First-principles data

formula  case  theory  remark  isotropic hyperfine parameter a for ⁴⁷Ti [MHz]  A_dip(⁴⁷Ti) (A∥ = A_iso + 2A_dip) [MHz]
c-In₂O₃  titanium-oxygen pair (Ti_In–Oᵢ), charge +2, spin 1/2, on the In site with 6 O at a mean 2.19 Å, about C1 symmetry, nucleus: Ti with 7 O at 1.91 to 2.13 Å, part of the defect, 2.13 Å from the atom with the most spin  PBEsol on HSE06 geometries  transition-metal guests' couplings missed their lab check  0.92  0.24